## Ag18Bi5RuSe18 (P1)
r2SCAN+rVV10 results
calculated band gap: 0.21 eV

## Ba2Zn(PO4)2 (C2/m)
an optimally tuned hybrid with spin-orbit coupling results
calculated band gap: 7.31 eV

## rhombohedral La2Mn6CrRh7O24 (R-3, no. 148)
hybrid DFT (HSE06) results
calculated band gap: 2.50 eV

## cubic Ti3InB (Pm-3m, no. 221), non-spin-polarized
DFT (r2SCAN) results
calculated band gap: 0.00 eV

## Ba2Bi2O5 (P21/c)
DFT (r2SCAN) results
calculated band gap: 2.33 eV

## rhombohedral TlHf4S8 (R-3m, no. 166)
r2SCAN+rVV10 results
calculated band gap: 0.00 eV

## monoclinic Tl2Ti4(AsO4)(PO4)5 (C2, no. 5)
hybrid DFT (HSE06) results
calculated band gap: 4.11 eV

## Cd3ZnSe4 (P-43m)
G0W0 with spin-orbit coupling results
calculated band gap: 1.73 eV

## rhombohedral Sr3Al2O6 (tristrontium aluminate) (R-3c, no. 167)
hybrid DFT (HSE06) results
calculated band gap: 5.04 eV
experiment: Sr3Al2O6 (Pa-3): band gap 6.3 eV

## Pb4Bi2S7 (R-3m)
G0W0 with spin-orbit coupling results
calculated band gap: 0.65 eV

## orthorhombic BaCu3Al2 (Cmcm, no. 63)
DFT (r2SCAN) results
calculated band gap: 0.00 eV

## tetragonal K3VSe4 (I-42m, no. 121)
hybrid DFT (HSE06) results
calculated band gap: 2.34 eV

## okayamalite (Ca2SiB2O7)
DD-RSH-CAM results
calculated band gap: 9.79 eV

## monoclinic WTc2As12 (C2/c, no. 15)
hybrid DFT (HSE06) results
calculated band gap: 0.00 eV

## triclinic Lu7HfW8O32 (P1, no. 1)
r2SCAN+U results
calculated band gap: 1.16 eV

## antifluorite dirubidium telluride
G0W0 with spin-orbit coupling results
calculated band gap: 3.49 eV
experiment: Rb2Te (phase not stated): band gap 3.3 eV